Calculated properties

When Ga substituting for Sn in La2 O5 Sn1 (Pbam) (on 1 of 4 sublattice sites) is calculated with DFT-PBEsol (remark: doubtful: the moment doesn't fit the electron count, so bands are partly filled on this k-mesh), the net μ$_{spin}$ per cell is 0.691 μB and the highest spin moment of any atom is 0.172 μB. We ran DFT-HSE06 on a neutral Ni vacancy in Al5 Ca1 Ni1 Pd1 (Imm2) (32-atom supercell, referenced to the pure elements) (remark: doubtful: it includes the strain energy of another functional's geometry) and found that its defect formation energy is 2.01 eV. We ran DFT-PBEsol on Al substituting for Ge in Ge1 Pd1 Pt1 (P6$_3$mc) (on 1 of 12 sublattice sites) and found that its substitutional energy is -0.84 eV. When a neutral Au vacancy in Au2 V3 (I4/mmm) (25-atom host supercell) is calculated with DFT-PBEsol, the electronic density of states near the Fermi level (within about 0.4 eV) is 0.841 states/eV per atom. We ran vdW-DF on a neutral Ca-on-Sr antisite in Sr2CaGa2Ge2 (Immm) (35-atom cell) and found that its electronic density of states near the Fermi level (within about 0.4 eV) is 0.298 states/eV per atom. We ran DFT-HSE06 on Pb2Cd6Se4TeS3 (Fmm2) and found that its formation enthalpy is -0.61 eV per atom. When a neutral Ga vacancy (site 1 of 3) in As2 Ga3 In2 P3 (R3m) (40-atom supercell, referenced to the pure elements) is calculated with DFT-PBEsol (remark: doubtful), the defect formation energy is 2.70 eV. When a neutral Rh vacancy in Ga1 Mn1 Ni1 Rh1 (F$\bar{4}$3m) (32-atom host supercell) is calculated with DFT-PBEsol, the electronic density of states near the Fermi level (within about 0.4 eV) is 0.534 states/eV per atom, the DOS spin polarization near E$_F$ is -3.96 %, the net μ$_{spin}$ per cell is 34.95 μB and the highest spin moment of any atom is 3.576 μB. When NaInP (P-1) is calculated with r²SCANh, the calculated bandgap is 1.20 eV. We ran DFT-HSE06 on N4 V1 Zr3 (Pm$\bar{3}$m) (remark: not the ground state; doubtful: it includes the strain energy of another functional's geometry) and found that its formation enthalpy is -1.80 eV per atom. We ran DFT-HSE06 on Ca1 Ga1 Rh1 Y1 (Amm2) and found that its calculated bandgap is 0.00 eV. We ran DFT-PBEsol on Zn substituting for Cu in Au1 Cu1 Si2 Sr1 (I$\bar{4}$m2) (on 1 of 5 sublattice sites) and found that its substitutional energy is -0.03 eV. We ran DFT (LDA) on ordered Hf$_{1.5}$Zr$_{0.5}$Pd (P4mm) and found that its electronic density of states near the Fermi level (within about 0.4 eV) is 0.690 states/eV per atom. We ran DFT-HSE06 on a (010) slab of B2 Ni5 Zr1 (Immm) (15.2 Å thick film) and found that its calculated bandgap is 0.00 eV. We ran r²SCAN+SOC on a (001) slab of Ag4 O4 Si1 (P4$_2$/n) (9.3 Å thick film) and found that its electron affinity (EA) is 5.60 eV. When La2Mo2O7 (I41/amd) is calculated with DFT-HSE06 (remark: doubtful: the run may have ended in a false, metastable or unconverged electronic or spin state), the electronic density of states near the Fermi level (within about 0.4 eV) is 0.129 states/eV per atom. We ran DFT-HSE06 on Hf substituting for Zr (13-fold site) in Fe1 Sc1 Zr2 (P4mm) (on 1 of 16 sublattice sites) and found that its electronic density of states near the Fermi level (within about 0.4 eV) is 0.540 states/eV per atom. We ran SCAN+rVV10 on a (010) slab of Au1 Cd1 K1 S2 (P2/c) (10.7 Å thick film) (remark: doubtful: it includes the strain energy of another functional's geometry) and found that its surface energy is 0.57 J/m2. When Al3 La1 O12 Sr3 Ta1 (Amm2) is calculated with rMS-RPBEl, the electronic density of states near the Fermi level (within about 0.4 eV) is 0.416 states/eV per atom. We ran r²SCAN+SOC on a (100) slab of Nb2 Se1 (C2/m) (6.9 Å thick film) and found that its work function φ is 3.81 eV. We ran r²SCAN+SOC on a neutral H interstitial in Ca2Pt3Zn (R-3m) (24-atom cell, from the pure elements) and found that its defect formation energy is 0.13 eV. When a neutral P vacancy (site 2 of 3) in Al6 As1 N2 P3 (Cm) (36-atom supercell, referenced to the pure elements) is calculated with DFT-r2SCAN, the defect formation energy is 3.41 eV. When a neutral Kr interstitial in MgY2Pd3Al4 (P-4m2) (30-atom cell) is calculated with DFT-HSE06, the electronic density of states near the Fermi level (within about 0.4 eV) is 0.402 states/eV per atom. We ran DFT-PBEsol on a (110) slab of Ag1 Mg2 Y3 (P4/mmm) (10.4 Å thick film) and found that its calculated bandgap is 0.00 eV.